Calculated properties

La3FeBi [R3m], +2% equibiaxial strain in (0001), other strain components zero; HSE12s+SOC; calculated band gap Eg 0.00 eV
Li2ZnSi [F-43m]; PET-OMat-S (machine-learned potential); ΔEf -0.28 eV per atom
In2AlPSb2 [P3m1]; AK13; calculated direct gap Eg,dir 0.302 eV
CaYNi2As2 [P-3m1]; PET-OMat-S (machine-learned potential); Hill-averaged shear modulus GH 41.57 GPa; polycrystalline Young's modulus (Hill) 107.3 GPa; elastic modulus C11 171.9 GPa; elastic modulus C12 91.06 GPa; elastic modulus C13 41.58 GPa; elastic modulus C33 113.2 GPa
Sr3VO4 [P2/c]; WC; total magnetic moment per atom 0.00 μB per atom
Ta2V [I4/mmm]; PBEsol+DMFT; largest screened d-shell local moment in the paramagnetic phase 0.429 μB; instantaneous d-shell moment (maximum over sites) 1.880 μB; mass enhancement m*/m 1.202
ZrSeTe [C2/m]; vdW-DF-cx; calculated band gap Eg 0.00 eV
hexagonal InGaO3 [P63/mmc]; r²SCAN; calculated direct gap Eg,dir 2.460 eV; vs experiment: InGaO3 (β-Ga2O3 type, C2/m): band gap = 3.3 eV (approximate)